When Al₅C₃N (P6₃mc) is calculated with DFT (r2SCAN), the first moment of the normalized aluminum partial phonon density of states is 377 cm-1, the first moment of the normalized carbon partial phonon density of states is 646 cm-1 and the first moment of the normalized nitrogen partial phonon density of states is 535 cm-1. We ran r²SCAN+U on SnMn₂CaO₆ (R3) and found that its first moment of the normalized calcium partial phonon density of states is 229 cm-1, its first moment of the normalized manganese partial phonon density of states is 266 cm-1, its first moment of the normalized tin partial phonon density of states is 205 cm-1 and its first moment of the normalized oxygen partial phonon density of states is 424 cm-1. We ran DFT (r2SCAN) on MoFeSi (F-43m) and found that its first moment of the normalized molybdenum partial phonon density of states is 216 cm-1, its first moment of the normalized iron partial phonon density of states is 287 cm-1 and its first moment of the normalized silicon partial phonon density of states is 337 cm-1. When bradleyite (Na₃MgCO₇P) is calculated with DFT (r2SCAN), the first moment of the normalized sodium partial phonon density of states is 187 cm-1, the first moment of the normalized magnesium partial phonon density of states is 325 cm-1, the first moment of the normalized carbon partial phonon density of states is 1013 cm-1, the first moment of the normalized phosphorus partial phonon density of states is 651 cm-1 and the first moment of the normalized oxygen partial phonon density of states is 500 cm-1.